## hydroxylated (1̄11) surface of monoclinic HfO₂ with 2.3 terminal and 2.3 bridging OH groups per nm², C atom (bonded to 3 H and C; 1.9 Å above the adsorbate-free surface's top heavy atom) of intact adsorbed ZnEt2, 0.76 nm⁻² coverage
r2SCAN ΔSCF on r2SCAN+rVV10 geometries results
remark: not checked against measurements
core-level C 1s binding-energy shift (relative to C bonded to 3 H and C in gaseous ZnEt2): -1.19 eV
initial-state part of the C 1s shift (relative to C bonded to 3 H and C in gaseous ZnEt2): -0.06 eV
final-state (screening) part of the C 1s shift (relative to C bonded to 3 H and C in gaseous ZnEt2): -1.13 eV